WMoO5 (Amm2), (010) surface, 7.5 Å film by PBEsol (remark: doubtful) → density of states within about 0.2 eV of the Fermi level 0.323 states/eV per atom
selenium monosulfide (P4/mmm, tetragonal) by PBEsol (remark: doubtful: it includes the strain energy of another functional's geometry) → energy of mixing from S and Se in the Cmmm structure 12.01 meV/atom
nickel selenide (P4/nmm, tetragonal), sheet, N = 4 layers by PBE+D3(BJ) → density of states within about 0.2 eV of the Fermi level 1.160 states/eV per atom
Mn3Sn (P63/mmc, hexagonal), (0001) surface plane, 8.6 Å thick film by PBE → work function 4.40 eV
Si5C (P3m1), (11-20) surface, 5.4 Å film by PBEsol (remark: doubtful) → work function 4.82 eV
Mg3ZnO4 (R-3m, rhombohedral), (11-20) surface plane, 4.5 Å thick film by PBEsol → surface energy 2.23 J/m²
HfZrNbN3 (P21/m, monoclinic) by MACE-MPA-0 (machine-learned potential) → energy of formation -1.54 eV per atom
hafnium ditelluride (P-3m1, trigonal), sheet, N = 5 layers by r2SCAN → density of states within about 0.2 eV of the Fermi level 0.226 states/eV per atom